Computed values

We ran GGA-PBEsol on cadmium telluride (shear strain of +0.75% between the [110] and [001] directions) and found that its energy relative to the unstrained cell is 0.119 meV/atom and its shear stress is 0.148 GPa.

We ran SCAN+rVV10 on silica [I4̄2d] (uniaxial strain ∥ [110]: +3%, transverse dimensions constant) and found that its energy relative to the unstrained cell is 2.018 meV/atom and its uniaxial stress, positive in tension is 1.647 GPa.

We ran CHGNet 0.3.0 (machine-learned potential) on SnSi7 [P3m1] (-2.4% uniaxial strain along [1-100], other dimensions held) and found that its energy relative to the unstrained cell is 3.196 meV/atom and its uniaxial stress, positive in tension is -2.187 GPa.

We ran PET-MAD-S 1.6 (machine-learned potential) on GaAl₃N₄ (gallium aluminum nitride) [C2/m] ((001) in-plane biaxial strain of -1.5%) and found that its energy relative to the unstrained cell is 6.363 meV/atom and its mean in-plane stress, positive in tension is -8.252 GPa.

When 4H-zinc sulfide (uniaxial strain ∥ [112̄0]: +2%, transverse dimensions constant) is calculated with DFT-LDA, the energy relative to the unstrained cell is 3.157 meV/atom and the uniaxial stress, positive in tension is 2.667 GPa.

When Rb2TeS2 [Cmc21] (+3% biaxial strain in the (001) plane) is calculated with DFT-LDA, the energy relative to the unstrained cell is 8.228 meV/atom and the mean in-plane stress, positive in tension is 1.420 GPa.

We ran r²SCAN on MgHg₃S₂Te₂ [R3m] ((0001) in-plane biaxial strain of +1%) and found that its energy relative to the unstrained cell is 1.442 meV/atom and its mean in-plane stress, positive in tension is 0.759 GPa.

We ran GGA-PBEsol on gallium antimonide (shear strain of +3.6% between the [001] and [110] directions) and found that its energy relative to the unstrained cell is 4.284 meV/atom and its shear stress is 1.382 GPa.

We ran GGA-PBEsol on Mo₃WO₁₂ (molybdenum tungsten oxide) [P1] ((001) in-plane biaxial strain of -3%) and found that its energy relative to the unstrained cell is 4.094 meV/atom and its mean in-plane stress, positive in tension is -2.135 GPa.

We ran HISS on SrCaSb₄ (strontium calcium antimonide) [P1̄] ((001) in-plane biaxial strain of +0.5%) and found that its energy relative to the unstrained cell is 0.410 meV/atom and its mean in-plane stress, positive in tension is 0.413 GPa.

We ran rVV10 on PtSSe [C2/m] ((100) in-plane biaxial strain of -1.2%) and found that its energy relative to the unstrained cell is 3.415 meV/atom and its mean in-plane stress, positive in tension is -2.083 GPa.

When Ti₂NbSi₂ (titanium niobium silicide) [P4/mbm] (under uniaxial strain of -3% in the [110] direction) is calculated with PET-OMat-S (machine-learned potential), the energy relative to the unstrained cell is 11.95 meV/atom and the uniaxial stress, positive in tension is -7.973 GPa.

We ran vdW-DF on NiO₂F₂ [P1̄] (under uniaxial strain of +1.2% in the [010] direction) and found that its energy relative to the unstrained cell is 0.133 meV/atom and its uniaxial stress, positive in tension is 0.785 GPa.

We ran GGA-PBEsol on Sc2S3 [R-3c] (+1.6% biaxial strain in the (11-20) plane) and found that its energy relative to the unstrained cell is 3.976 meV/atom and its mean in-plane stress, positive in tension is 1.934 GPa.

When B20 RuGe [P213] (+2.25% biaxial strain in the (111) plane) is calculated with PET-OMat-S (machine-learned potential), the energy relative to the unstrained cell is 14.16 meV/atom and the mean in-plane stress, positive in tension is 6.696 GPa.

When ZnCd₃SSe₂Te [Cm] (under uniaxial strain of +1% in the [010] direction) is calculated with GGA-PBEsol, the energy relative to the unstrained cell is 0.405 meV/atom and the uniaxial stress, positive in tension is 0.480 GPa.